Computed values

| Crystal | Symmetry | System | measured | Functional | Remark | Result |
|---|---|---|---|---|---|---|
| (100)-oriented SiGe surface | No. 40 | hydrogen-terminated film, 5.9 Å thick | - | r²SCAN | - | CBM depth below vacuum 3.1 eV |
| cubic perovskite strontium chromite | - | neutral vacancy on the O sublattice, 40-atom supercell | - | PBE | - | average outward relaxation of the first-neighbor shell around the defect 0.142 Å; maximum atomic displacement in the host lattice 0.142 Å |
| (110)-oriented Li₂AgAl surface | No. 216 | 8.8-Å-thick slab | - | PBE | doubtful | density of states within about 0.2 eV of the Fermi energy 0.311 states/eV per atom |
| Hf₂ZrSnO₈ | No. 121 | - | - | r²SCAN | - | ΔE_f -3.3 eV atom⁻¹ |
| Hf3TiO8 | Fmm2 | La substituting for Hf (8-fold site), 1 in 6 | - | vdW-DF-cx | - | calculated largest energy gap near the Fermi level 3.434 eV; calculated HOMO-LUMO gap 0.000 eV |
| Sn₃Ge₃Si₂ | No. 156 | neutral Sn antisite on the Si site (next to 1 Ge and 3 Sn), supercell size: 32 atoms, reference: pure elements | - | MACE-MPA-0 (machine-learned potential) | - | formation energy 0.1 eV |
| InAlNSb | No. 160 | substitutional Se on the Sb site, 1 in every 7 substituted | - | r²SCAN | - | substitution energy E_sub -1.8 eV |
| Si₃As₃N | No. 176 | - | - | PBEsol+D3(BJ) | doubtful: it includes the strain energy of another functional's geometry | ΔE_f 0.0 eV atom⁻¹ |
| (111)-oriented elemental silicon surface | - | hydrogen-terminated film, 12.6 Å thick | Si (Fd-3m): band gap 1.14 eV (undoped) | HSE06 | - | calculated E_g 1.7 eV |
| CuPt-type InGaAs₂ | - | substitutional Sn on the In site, +0.8% (0001) biaxial strain ({111} of the parent cubic lattice), 25% Sn-doped | - | PBE | - | a-axis length 4.257 Å; unit-cell edge length c 20.90 Å; average of the 4 shortest interatomic distances from the doping site 2.692 Å; relative variation of the volume per atom 1.151 % |
| (112̄0)-oriented In₃Ga₂P₂As₃ surface | No. 160 | 4.1-Å-thick slab | - | PET-OMAD-S (machine-learned potential) | - | surface energy σ 0.5 J m-2 |
| willemite-II trisilicon tetranitride | - | substitutional S on the N site, 1 in every 16 substituted | - | LDA | doubtful | M_tot per cell 0.000 Bohr magnetons; maximum site-projected spin moment 0.000 Bohr magnetons |
| mackinawite (iron monosulfide) | - | nanosheet, 1L | - | rVV10 | - | ΔE_f -0.5 eV atom⁻¹ |
| (100)-oriented TaMo surface | No. 65 | 11.2-Å-thick slab | - | r²SCAN | - | work function 3.9 eV |
| Hf2SnGeSi2N8 | Pm | - | - | PBEsol | - | D_calc 6.258 g/cc; average nearest-neighbor distance ⟨d_NN⟩ 1.847 Å; a-axis length 8.176 Å; lattice constant b 3.174 Å; unit-cell edge length c 8.321 Å; interaxial angle β in the conventional cell 118.3 degrees |
| Fe2PtNi9 | P4/mmm | - | - | PET-OMat-S (machine-learned potential) | - | C44 124.4 GPa; ν_H 0.290 |